Task: estimate the r²SCAN result for orthorhombic Sc$_3$Ir$_2$Si$_4$ (#62).
Answer: Sc 3d projected DOS at the Fermi level (states/eV per Sc atom) 0.55, Ir 5d projected DOS at the Fermi level (states/eV per Ir atom) 0.35 and Si 3p projected DOS at the Fermi level (states/eV per Si atom) 0.18

Q: What does r²SCAN give for orthorhombic Y$_{11}$Au$_4$In$_9$ (#65)?
A: The closest Y–Au contact distance is 2.92 Å, the closest Au–In contact distance is 3.11 Å, the In–In nearest-neighbor distance is 3.11 Å and the closest Y–In contact distance is 3.22 Å.

Task: estimate the r²SCAN result for Sr2Ag3GaSn4 (P-4m2).
Answer: mean atomic volume 25.3 Å^3/atom

Q: What does r²SCAN give for ScNbRu2 (Fm-3m)?
A: The unscreened free-electron (Drude) plasma energy is 2.86 eV, the lowest plasmon energy is 11.19 eV, the solar-weighted absorptance of an optically thick sample is 43 %, the VLT (10 nm film) is 15 % and the mean interband ε″ (800–2500 nm) is 40.

Q: What does r²SCAN give for tetragonal CoRh$_4$Zn$_2$Sn (#123)?
A: The g(E$_F$) is 0.27 per eV per atom.

Q: What does r2SCAN+rVV10 give for monoclinic Rb$_3$Pb$_2$PaSe$_6$ (#12)?
A: The mean atomic volume is 32.3 Å^3/atom.

Q: What does r²SCAN give for monoclinic Cr$_2$Rh$_6$Pt (#12)?
A: The 3d orbital population per Cr atom (occupied states) is 4.9, the centroid of the occupied Cr 3d PDOS (E$_F$ = 0) is -2.09 eV, the 4d orbital population per Rh atom (occupied states) is 8.2, the centroid of the occupied Rh 4d PDOS (E$_F$ = 0) is -2.97 eV, the 5d orbital population per Pt atom (occupied states) is 8.8 and the centroid of the occupied Pt 5d PDOS (E$_F$ = 0) is -4.06 eV.

Q: What does r²SCAN give for orthorhombic Sr$_4$In$_3$Sn (#25)?
A: The shear modulus μ is 21.1 GPa, the E-modulus is 51.7 GPa, the Poisson ratio (ν) is 0.22, the density is 4.71 g/cm³, the incompressibility K is 30.6 GPa and the A^U is 0.42.

Task: estimate the r²SCAN result for orthorhombic BaLa$_5$Zn$_6$ (#65).
Answer: mean atomic volume 27.4 Å^3/atom

Q: What does HSE give for rhombohedral Li$_2$PmNpO$_6$ (#148) (remark: 4f levels left out)?
A: The computed VBM–CBM gap is 3.18 eV.

Q: What does r²SCAN give for rhombohedral GdGaF$_6$ (#148)?
A: The spontaneous magnetization is 0.67 T.

Task: estimate the r2SCAN+rVV10 result for monoclinic C$_{10}$H$_{12}$Se$_4$ (#14).
Answer: closest C–H contact distance 1.09 Å, C–C nearest-neighbor distance 1.22 Å and closest C–Se contact distance 1.81 Å

Task: estimate the r²SCAN result for orthorhombic WNiB$_2$ (#62).
Answer: DOS at the Fermi level (SOC included) 0.21 per eV per atom and cohesive energy including spin-orbit coupling 6.46 eV/atom

Task: estimate the r2SCAN+rVV10 result for orthorhombic Ag$_2$MnSiSe$_4$ (#31).
Answer: hole effective mass along a 0.46 m0, m*$_h$,b 2.8 m0 and effective hole mass along the crystallographic c axis 2.8 m0

Task: estimate the r²SCAN result for Ca6Au2N3Cl (P-3m1).
Answer: electron effective mass in the ab plane 0.16 m0 and electron effective mass along c 11 m0

Task: estimate the r2SCAN+rVV10 result for rhombohedral Na$_4$HgP$_2$ (#166).
Answer: pressure derivative of the band gap -64.9 meV/GPa, computed V(dE_g/dV) 1.74 eV, computed logarithmic volume derivative of the minimum direct bandgap -2.38 eV and incompressibility K 26.8 GPa